First-principles data

compound; symmetry; functional; remark; harmonic average of the effective mass of holes over crystal directions [m₀]
Zn₅SSe₃Te; #160; r2SCAN+rVV10; -; 0.315
Ga₂SrO₄; #62; rMS-RPBEl; doubtful; 1.379
LiScO₂; #166; PBEsol+U; doubtful; 1.110
Cs2PbZn2Te4; C2/m; PBEsol; doubtful; 0.880